Computed values

r2SCAN predicts that a Ga atom (with a share of the trapped electrons; neighbours O at 1.91, 1.92 and 2.02 Å; nearest metal Zn at 2.54 Å; 1.55 Å from the defect) at an O vacancy with one H 2.7 Å away (charge -1; as H on metal; the missing O was bonded to 1 In, 1 Ga and 1 Zn; the metals nearest to the vacant site are Ga at 1.6 Å, Zn at 1.7 Å, In at 2.3 Å, Zn at 3.2 Å and Zn at 3.7 Å) in amorphous In-Ga-Zn-O (In:Ga:Zn = 5:1:6) (remark: a learned potential made the glass; it may ionize in a larger cell; metals trap two of the electrons, and in HSE06 such forms are almost never as stable as charge +1) has a defect-induced increase in the s-electron population of the atom's sphere of 0.13.
r2SCAN predicts that a Ga atom (with a share of the trapped electrons; neighbours O at 1.91, 1.94 and 1.94 Å; nearest metal Ga at 2.44 Å; 1.54 Å from the defect) at an O vacancy holding one H (charge -1; as H on metal; the missing O was bonded to 2 Ga and 1 Zn; nearest metals Ga at 1.5 Å, Ga at 1.7 Å, Zn at 2.1 Å, Zn at 3.2 Å and Zn at 3.4 Å) in amorphous In-Ga-Zn-O (In:Ga:Zn = 1:1:2) (remark: a learned potential made the glass; metals trap two of the electrons, and in HSE06 such forms are almost never as stable as charge +1) has a defect-induced increase in the s-electron population of the atom's sphere of 0.12.
r2SCAN predicts that a Ga atom (with a share of the trapped electrons; neighbours O at 1.89, 1.91 and 2.03 Å; nearest metal Ga at 2.44 Å; 2.77 Å from the defect) at interstitial H (charge -1; as a hydroxyl; nearest metals Ga at 2.2 Å, In at 2.6 Å, Ga at 2.8 Å, Ga at 2.8 Å and Ga at 3.1 Å) in amorphous ternary oxide containing indium and gallium in a mole ratio of 1 to 5 (remark: a learned potential made the glass; metals trap two of the electrons, and in HSE06 such forms are almost never as stable as charge +1; includes a lasting rearrangement of the glass) has a defect-induced increase in the s-electron population of the atom's sphere of 0.11.
r2SCAN predicts that a Ga atom (with a share of the trapped electrons; neighbours O at 1.86, 1.90 and 1.95 Å; nearest metal Ga at 2.46 Å; 1.48 Å from the defect) at an O vacancy with one H 2.1 Å away (charge -1; as H on metal; the missing O was bonded to 3 Ga; the metals nearest to the vacant site are Ga at 1.5 Å, Ga at 1.7 Å, Ga at 2.5 Å, Ga at 3.5 Å and Zn at 3.5 Å) in amorphous ternary oxide containing gallium and zinc in a mole ratio of 5 to 1 (remark: a learned potential made the glass; metals trap two of the electrons) has a defect-induced increase in the s-electron population of the atom's sphere of 0.08.